DFT results

HfYLa<sub>2</sub>N<sub>4</sub> (P2/m)
functional: r2SCAN meta-GGA
unscreened free-electron (Drude) plasma energy: 4.31 eV
minimum unscreened ħω_p over polarizations: 4.18 eV
lowest bulk plasmon energy: 1.50 eV
photon-energy span of the clear window above the plasmon: 0.35 eV
percentage of solar radiation absorbed by an opaque slab: 59 %
VLT (10 nm film): 69 %

PtSc<sub>2</sub>Si (P2<sub>1</sub>/m)
functional: r2SCAN meta-GGA
unscreened free-electron (Drude) plasma energy: 2.16 eV
minimum unscreened ħω_p over polarizations: 0.85 eV
lowest bulk plasmon energy: 14.35 eV
Q<sub>LSP</sub> (−ε′/ε″) at 633 nm: 0.04
percentage of solar radiation absorbed by an opaque slab: 44 %
VLT (10 nm film): 27 %

Sc<sub>4</sub>AuSe<sub>2</sub>S (P2/m)
functional: r2SCAN meta-GGA
unscreened free-electron (Drude) plasma energy: 3.02 eV
minimum unscreened ħω_p over polarizations: 2.53 eV
lowest bulk plasmon energy: 16.72 eV
Q<sub>LSP</sub> (−ε′/ε″) at 633 nm: 0.02
percentage of solar radiation absorbed by an opaque slab: 51 %
VLT (10 nm film): 41 %

In<sub>9</sub>Rh<sub>2</sub>Ca (P6/mmm)
functional: r2SCAN meta-GGA
unscreened free-electron (Drude) plasma energy: 3.51 eV
minimum unscreened ħω_p over polarizations: 3.33 eV
lowest bulk plasmon energy: 12.24 eV
Q<sub>LSP</sub> (−ε′/ε″) at 633 nm: 0.29
percentage of solar radiation absorbed by an opaque slab: 36 %
VLT (10 nm film): 15 %

Sc<sub>4</sub>C<sub>2</sub>BiP (P-6m2)
functional: r2SCAN meta-GGA
unscreened free-electron (Drude) plasma energy: 4.42 eV
minimum unscreened ħω_p over polarizations: 0.09 eV
lowest bulk plasmon energy: 13.57 eV
percentage of solar radiation absorbed by an opaque slab: 49 %
VLT (10 nm film): 30 %
hyperbolic bandwidth: 1.07 eV

BiGa<sub>3</sub>In<sub>4</sub>Ba<sub>2</sub> (P-4m2)
functional: r2SCAN meta-GGA
unscreened free-electron (Drude) plasma energy: 4.29 eV
minimum unscreened ħω_p over polarizations: 1.50 eV
lowest bulk plasmon energy: 10.89 eV
Q<sub>LSP</sub> (−ε′/ε″) at 633 nm: 0.11
percentage of solar radiation absorbed by an opaque slab: 37 %
VLT (10 nm film): 18 %

AlFe<sub>4</sub>Sc (F-43m)
functional: r2SCAN meta-GGA
unscreened free-electron (Drude) plasma energy: 3.89 eV
lowest bulk plasmon energy: 15.63 eV
Q<sub>LSP</sub> (−ε′/ε″) at 633 nm: 0.18
percentage of solar radiation absorbed by an opaque slab: 38 %
VLT (10 nm film): 25 %
mean imaginary dielectric constant ε₂ due to interband transitions at wavelengths of 800 to 2500 nm: 52

Pd<sub>5</sub>SrSb<sub>2</sub> (Immm)
functional: r2SCAN meta-GGA
unscreened free-electron (Drude) plasma energy: 3.57 eV
minimum unscreened ħω_p over polarizations: 3.30 eV
lowest bulk plasmon energy: 13.11 eV
Q<sub>LSP</sub> (−ε′/ε″) at 633 nm: 0.27
percentage of solar radiation absorbed by an opaque slab: 41 %
VLT (10 nm film): 35 %

Ga<sub>2</sub>LaGe<sub>2</sub> (I4/mmm)
functional: r2SCAN meta-GGA
unscreened free-electron (Drude) plasma energy: 6.37 eV
minimum unscreened ħω_p over polarizations: 2.61 eV
lowest bulk plasmon energy: 14.12 eV
Q<sub>LSP</sub> (−ε′/ε″) at 633 nm: 0.28
percentage of solar radiation absorbed by an opaque slab: 32 %
VLT (10 nm film): 15 %

Zr2Ni4ZnAl (P-3m1)
functional: r2SCAN meta-GGA
unscreened free-electron (Drude) plasma energy: 4.46 eV
minimum unscreened ħω_p over polarizations: 4.18 eV
lowest bulk plasmon energy: 14.72 eV
percentage of solar radiation absorbed by an opaque slab: 44 %
VLT (10 nm film): 29 %
hyperbolic bandwidth: 0.00 eV

KRu2P2 (I4/mmm)
functional: r2SCAN meta-GGA
unscreened free-electron (Drude) plasma energy: 3.54 eV
minimum unscreened ħω_p over polarizations: 2.38 eV
lowest bulk plasmon energy: 15.59 eV
percentage of solar radiation absorbed by an opaque slab: 63 %
VLT (10 nm film): 42 %
hyperbolic bandwidth: 0.00 eV

ZnRhMg<sub>2</sub> (Cmcm)
functional: r2SCAN meta-GGA
unscreened free-electron (Drude) plasma energy: 4.76 eV
minimum unscreened ħω_p over polarizations: 3.52 eV
lowest bulk plasmon energy: 13.51 eV
Q<sub>LSP</sub> (−ε′/ε″) at 633 nm: 0.11
percentage of solar radiation absorbed by an opaque slab: 39 %
VLT (10 nm film): 28 %

In<sub>3</sub>Rh<sub>4</sub>Y (R-3m)
functional: r2SCAN meta-GGA
unscreened free-electron (Drude) plasma energy: 3.54 eV
minimum unscreened ħω_p over polarizations: 2.58 eV
lowest bulk plasmon energy: 13.27 eV
percentage of solar radiation absorbed by an opaque slab: 48 %
VLT (10 nm film): 28 %
hyperbolic bandwidth: 0.00 eV

ZrNi6In (P4/mmm)
functional: r2SCAN meta-GGA
unscreened free-electron (Drude) plasma energy: 3.00 eV
minimum unscreened ħω_p over polarizations: 2.77 eV
lowest bulk plasmon energy: 14.53 eV
Q<sub>LSP</sub> (−ε′/ε″) at 633 nm: 0.52
percentage of solar radiation absorbed by an opaque slab: 37 %
VLT (10 nm film): 20 %

BiNi<sub>4</sub>La<sub>2</sub>As<sub>3</sub> (P-4m2)
functional: r2SCAN meta-GGA
unscreened free-electron (Drude) plasma energy: 3.36 eV
minimum unscreened ħω_p over polarizations: 2.76 eV
lowest bulk plasmon energy: 14.98 eV
percentage of solar radiation absorbed by an opaque slab: 47 %
VLT (10 nm film): 29 %
hyperbolic bandwidth: 0.00 eV

Al<sub>2</sub>CuNi (Fm-3m)
functional: r2SCAN meta-GGA
unscreened free-electron (Drude) plasma energy: 7.26 eV
lowest bulk plasmon energy: 17.32 eV
percentage of solar radiation absorbed by an opaque slab: 36 %
VLT (10 nm film): 16 %
mean imaginary dielectric constant ε₂ due to interband transitions at wavelengths of 800 to 2500 nm: 3.8

PdCs<sub>2</sub>At<sub>6</sub> (Fm-3m)
functional: r2SCAN+rVV10
unscreened free-electron (Drude) plasma energy: 1.49 eV
lowest bulk plasmon energy: 1.98 eV
photon-energy span of the clear window above the plasmon: 0.00 eV
Q<sub>LSP</sub> (−ε′/ε″) at 633 nm: 0.10
percentage of solar radiation absorbed by an opaque slab: 68 %
VLT (10 nm film): 86 %

AlTeS<sub>2</sub> (R-3m)
functional: r2SCAN meta-GGA
unscreened free-electron (Drude) plasma energy: 4.18 eV
minimum unscreened ħω_p over polarizations: 1.26 eV
lowest bulk plasmon energy: 2.59 eV
interband absorption onset energy: 1.01 eV
photon-energy span of the clear window above the plasmon: 0.00 eV
percentage of solar radiation absorbed by an opaque slab: 52 %

La3Mg3Pd2Pt (P-62m)
functional: r2SCAN meta-GGA
unscreened free-electron (Drude) plasma energy: 3.19 eV
minimum unscreened ħω_p over polarizations: 2.80 eV
lowest bulk plasmon energy: 10.65 eV
Q<sub>LSP</sub> (−ε′/ε″) at 633 nm: 0.66
percentage of solar radiation absorbed by an opaque slab: 39 %
VLT (10 nm film): 37 %

RuFe<sub>3</sub>Nb<sub>2</sub> (P6<sub>3</sub>/mmc)
functional: r2SCAN meta-GGA
unscreened free-electron (Drude) plasma energy: 2.12 eV
minimum unscreened ħω_p over polarizations: 1.84 eV
lowest bulk plasmon energy: 9.49 eV
Q<sub>LSP</sub> (−ε′/ε″) at 633 nm: 0.08
percentage of solar radiation absorbed by an opaque slab: 35 %
VLT (10 nm film): 15 %

Pt<sub>6</sub>PdNb<sub>2</sub> (C2/m)
functional: r2SCAN meta-GGA
unscreened free-electron (Drude) plasma energy: 3.22 eV
minimum unscreened ħω_p over polarizations: 3.00 eV
percentage of solar radiation absorbed by an opaque slab: 37 %
VLT (10 nm film): 14 %
hyperbolic bandwidth: 0.00 eV
mean imaginary dielectric constant ε₂ due to interband transitions at wavelengths of 800 to 2500 nm: 56

CrP (P-6m2)
functional: r2SCAN meta-GGA
unscreened free-electron (Drude) plasma energy: 4.38 eV
minimum unscreened ħω_p over polarizations: 4.25 eV
lowest bulk plasmon energy: 9.68 eV
percentage of solar radiation absorbed by an opaque slab: 52 %
VLT (10 nm film): 20 %
hyperbolic bandwidth: 0.00 eV

Sn<sub>4</sub>In<sub>4</sub>Ag (I-42m)
functional: r2SCAN meta-GGA
unscreened free-electron (Drude) plasma energy: 6.60 eV
lowest bulk plasmon energy: 12.14 eV
Q<sub>LSP</sub> (−ε′/ε″) at 633 nm: 1.6
percentage of solar radiation absorbed by an opaque slab: 17 %
VLT (10 nm film): 17 %
hyperbolic bandwidth: 0.00 eV

La2PdCu3P4 (P-4m2)
functional: r2SCAN meta-GGA
unscreened free-electron (Drude) plasma energy: 3.94 eV
minimum unscreened ħω_p over polarizations: 2.05 eV
lowest bulk plasmon energy: 15.63 eV
percentage of solar radiation absorbed by an opaque slab: 49 %
VLT (10 nm film): 24 %
hyperbolic bandwidth: 0.00 eV

GaAgBa<sub>2</sub>N (P2<sub>1</sub>/m)
functional: r2SCAN+rVV10
unscreened free-electron (Drude) plasma energy: 2.62 eV
minimum unscreened ħω_p over polarizations: 1.40 eV
lowest bulk plasmon energy: 8.83 eV
percentage of solar radiation absorbed by an opaque slab: 58 %
VLT (10 nm film): 55 %
hyperbolic bandwidth: 0.00 eV

Cu<sub>2</sub>PtPdSc<sub>4</sub> (R-3m)
functional: r2SCAN meta-GGA
unscreened free-electron (Drude) plasma energy: 5.14 eV
lowest bulk plasmon energy: 12.62 eV
Q<sub>LSP</sub> (−ε′/ε″) at 633 nm: 0.68
percentage of solar radiation absorbed by an opaque slab: 39 %
VLT (10 nm film): 58 %
hyperbolic bandwidth: 0.00 eV

ordered Ba<sub>0.5</sub>Sr<sub>0.5</sub>Zn (P4/mmm)
functional: r2SCAN meta-GGA
unscreened free-electron (Drude) plasma energy: 4.35 eV
minimum unscreened ħω_p over polarizations: 3.82 eV
lowest bulk plasmon energy: 8.83 eV
Q<sub>LSP</sub> (−ε′/ε″) at 633 nm: 0.63
percentage of solar radiation absorbed by an opaque slab: 33 %
VLT (10 nm film): 39 %

Rh2Sb (Fm-3m)
functional: r2SCAN meta-GGA
unscreened free-electron (Drude) plasma energy: 5.81 eV
lowest bulk plasmon energy: 18.50 eV
Q<sub>LSP</sub> (−ε′/ε″) at 633 nm: 0.21
percentage of solar radiation absorbed by an opaque slab: 43 %
VLT (10 nm film): 33 %
mean imaginary dielectric constant ε₂ due to interband transitions at wavelengths of 800 to 2500 nm: 17

Ca2Pd4As3P (P-4m2)
functional: r2SCAN meta-GGA
unscreened free-electron (Drude) plasma energy: 4.05 eV
minimum unscreened ħω_p over polarizations: 3.09 eV
lowest bulk plasmon energy: 15.03 eV
Q<sub>LSP</sub> (−ε′/ε″) at 633 nm: 0.94
percentage of solar radiation absorbed by an opaque slab: 39 %
VLT (10 nm film): 48 %

Pt<sub>6</sub>PdMg<sub>2</sub> (P4<sub>2</sub>/mnm)
functional: r2SCAN meta-GGA
unscreened free-electron (Drude) plasma energy: 3.01 eV
minimum unscreened ħω_p over polarizations: 2.86 eV
Q<sub>LSP</sub> (−ε′/ε″) at 633 nm: 0.32
percentage of solar radiation absorbed by an opaque slab: 33 %
VLT (10 nm film): 15 %
hyperbolic bandwidth: 0.00 eV

Mn<sub>3</sub>ZrB<sub>2</sub> (P6/mmm)
functional: r2SCAN meta-GGA
unscreened free-electron (Drude) plasma energy: 3.95 eV
minimum unscreened ħω_p over polarizations: 2.99 eV
lowest bulk plasmon energy: 20.36 eV
percentage of solar radiation absorbed by an opaque slab: 44 %
VLT (10 nm film): 23 %
hyperbolic bandwidth: 0.00 eV

LaPd2AlSn (P4/nmm)
functional: r2SCAN meta-GGA
unscreened free-electron (Drude) plasma energy: 4.28 eV
minimum unscreened ħω_p over polarizations: 2.43 eV
lowest bulk plasmon energy: 12.42 eV
Q<sub>LSP</sub> (−ε′/ε″) at 633 nm: 0.82
percentage of solar radiation absorbed by an opaque slab: 37 %
VLT (10 nm film): 40 %